Simulation summary

crystal; case; theory; remark; result
clean (0001) surface of ruthenium; "reaction [CH2O3S]H* + RuO4 → [CH2O3S]ORuO2(OH)* at a full inhibitor layer of methanesulfonic acid (bound by MeSO3H → CH3SO3* + ½ H2; 5.7 per nm²), 1.57 nm² cell, gas at 10 Pa"; transition-state theory on r2SCAN+rVV10; "not checked against measurements; each molecule is taken to wait as the bound ion; with estimated vibrations"; "log10 of the reverse rate constant in s⁻¹ at 250 °C -3.4; log10 of the reaction probability per impingement at T = 250 °C -1.9"
amorphous HfO2 with 6.7 OH per nm²; "reaction O-H* + Hf(OtBu)4 → O-Hf(OtBu)3* + tBuOH (Hf(OtBu)4 = tetrakis(tert-butoxo)hafnium) at a full inhibitor layer of trimethoxy(propyl)silane (bound by Si(nPr)(OMe)3 + H* → SiC5H13O2* + CH4O; 2.5 per nm²), less one molecule per cell,, 1.19 nm² cell, gas at 10 Pa"; transition-state theory on ωB97M-V//r2SCAN+rVV10; "not checked against measurements; from a constrained structure, not a true saddle; one patch of a glass that a learned potential made; the top may be a constrained point on the way into the layer; with estimated vibrations"; "log10 of the reverse rate constant in s⁻¹ at 250 °C 7.0; log10 of the reaction probability per impingement at T = 250 °C -9.7"
clean (110) surface of molybdenum; "reaction MoCl5 → MoCl4* + Cl* at a full inhibitor layer of bis(dimethylamino)dimethylsilane (bound by SiMe2(NMe2)2 → SiC6H17N2* + ½ H2; 2.0 per nm²), 1.54 nm² cell, gas at 10 Pa"; transition-state theory on r2SCAN+rVV10; "not checked against measurements; from a constrained structure, not a true saddle; other bonds change too; the inhibitors move aside, over an unknown barrier; with estimated vibrations"; log10 of the reverse rate constant in s⁻¹ at 400 °C 6.4
bare TiN(100); "reaction Ru(dmbd)(CO)3 → Ru(dmbd)(CO)2* + CO* (Ru(dmbd)(CO)3 = tricarbonyl(2,3-dimethylbutadiene)ruthenium) at a full inhibitor layer of acetylacetone (enol) (bound by Hacac → C5H7O2* + ½ H2; 3.4 per nm²), less one molecule per cell,, 1.78 nm² cell, gas at 10 Pa"; transition-state theory on rev-vdW-DF2//r2SCAN+rVV10; "not checked against measurements; with estimated vibrations"; log10 of the reverse rate constant in s⁻¹ at 250 °C 2.7
clean (110) surface of tungsten; "reaction Hf(NMe2)4 → C8H23HfN4* + H* (by C-H scission; Hf(NMe2)4 = tetrakis(dimethylamido)hafnium) at a full inhibitor layer of chlorotrimethylsilane (bound by SiMe3Cl → SiC3H9* + Cl*; 2.0 per nm²), 1.48 nm² cell, gas at 10 Pa"; transition-state theory on r2SCAN+rVV10; "not checked against measurements; a product has no bond to the surface, and might desorb; the inhibitors move aside, over an unknown barrier; with estimated vibrations"; log10 of the reverse rate constant in s⁻¹ at 250 °C 9.6
bare Cu(111); "reaction Hf(NMe2)4 → C8H23HfN4* + H* (by C-H scission; Hf(NMe2)4 = tetrakis(dimethylamido)hafnium) at a full inhibitor layer of CF3COOH (bound by CF3COOH → C2O2F3* + ½ H2; 6.1 per nm²), 1.48 nm² cell, gas at 10 Pa"; transition-state theory on rev-vdW-DF2//r2SCAN+rVV10; "not checked against measurements; a higher saddle may lie on the way; a product has no bond to the surface, and might desorb; a surface atom is drawn up, over an unknown barrier; an unconfirmed saddle; the inhibitors move aside, over an unknown barrier; with estimated vibrations"; log10 of the reverse rate constant in s⁻¹ at 250 °C -8.5
wz-CoO(0001) with 5.7 bridging OH nm⁻², as a model of the native oxide on cobalt; "reaction [C6H6N]* + Hf(NMe2)4 → NMe2* + [C6H6N]Hf(NMe2)3 (Hf(NMe2)4 = tetrakis(dimethylamido)hafnium) at a full inhibitor layer of aniline (bound by aniline + OH* → C6H6N* + H2O; 3.6 per nm²), less one molecule per cell,, 1.40 nm² cell, gas at 10 Pa"; transition-state theory on HSE06-D3(BJ)//r2SCAN+rVV10; "not checked against measurements; a higher saddle may lie on the way; from a constrained structure, not a true saddle; in the adsorbed product the ligand only bridges to the surface; the products lie above the transition state; the top may be a constrained point on the way into the layer; with estimated vibrations"; log10 of the reverse rate constant in s⁻¹ at 250 °C 8.8
a-Al2O3 (7.2 OH/nm²); "reaction O-H* + MoCl5 → O-MoCl4* + HCl at a full inhibitor layer of acetylacetone (enol) (bound by Hacac + OH* → C5H7O2* + H2O; 3.6 per nm²), less one molecule per cell,, 1.11 nm² cell, gas at 10 Pa"; transition-state theory on rev-vdW-DF2//r2SCAN+rVV10; "not checked against measurements; a product has no bond to the surface, and might desorb; a surface atom is drawn up, over an unknown barrier; from a constrained structure, not a true saddle; one patch of a glass that a learned potential made; the slab has a lower form; the top may be a constrained point on the way into the layer; with estimated vibrations"; log10 of the reverse rate constant in s⁻¹ at 400 °C 0.3
Cu2O(100) with 5.6 bridging OH per nm² (a model of copper's native oxide); reaction HfI4 → HfI3* + I* (with one of the surface's OH pulled off it and onto the Hf in the product's settled form), 1.43 nm² cell, gas at 10 Pa; transition-state theory on rev-vdW-DF2//r2SCAN+rVV10; "this method missed its lab check on sticking probabilities; a lower path may exist; the saddle covers only part of the step"; "log10 of the reverse rate constant in s⁻¹ at 250 °C 0.1; log10 of the reaction probability per impingement at T = 250 °C 0.0"
NH2/NH3-terminated AlN(0001), with NH2 on 3/4 and NH3 on 1/4 of the topmost Al atoms; "reaction N-H* + Hf(MeCp)2Me2 → N-Hf(MeCp)2Me* + CH4 (with that N pulled off the surface in the product's settled form, so that the unit has no bond to the surface; Hf(MeCp)2Me2 = dimethylbis(methylcyclopentadienyl)hafnium), 1.00 nm² cell, gas at 10 Pa"; transition-state theory on rev-vdW-DF2//r2SCAN+rVV10; "this method missed its lab check on sticking probabilities; a product has no bond to the surface, and might desorb; the polar slab has an unscreened field; the saddle covers only part of the step"; log10 of the reverse rate constant in s⁻¹ at 250 °C -3.1
amorphous Si2N2O with surface coverages of 1.7 nm⁻² for NH2, 3.4 nm⁻² for OH and 3.4 nm⁻² for NH; reaction N-H* + BCl3 → N-BCl2* + HCl, 1.18 nm² cell, gas at 10 Pa; transition-state theory on rev-vdW-DF2//r2SCAN+rVV10; "this method missed its lab check on sticking probabilities; its edge-sharing tetrahedra may be unusually reactive; one patch of a glass that a learned potential made; the adsorbed by-product has given its proton to another atom; the slab has a lower form; with estimated vibrations"; log10 of the reverse rate constant in s⁻¹ at 250 °C 10.3
clean (0001) surface of cobalt; "reaction MoCl5 → MoCl5* (between the inhibitors) at a full inhibitor layer of acetic acid (bound by AcOH → C2H3O2* + ½ H2; 6.8 per nm²), less one molecule per cell,, 1.47 nm² cell, gas at 10 Pa"; transition-state theory on optB88-vdW//r2SCAN+rVV10; "not checked against measurements; from a constrained structure, not a true saddle; other bonds change too; the inhibitors move aside, over an unknown barrier; the top may be a constrained point on the way into the layer; with estimated vibrations"; log10 of the reverse rate constant in s⁻¹ at 400 °C 6.3